First-principles data

RPBE ΔSCF on r²SCAN+rVV10 geometries run on TaN(100) (cubic, clean, distorted), surface Ta atom (bonded to 5 N, and to N of the adsorbate; 0.6 Å below the adsorbate-free surface's top heavy atom) beside reacted N2O (split into N2 (on Ta) and O (on Ta)), coverage = 0.65/nm2 (remark: its lab check passed, but had no case like this; the thin slab distorts; the surface is metastable, as it has a lower form; the slab is probably too thin, so it may be 0.4 eV off; other products may be lower) finished: core-level Ta 4f7/2 binding-energy shift (relative to the substrate's own line) = -0.23 eV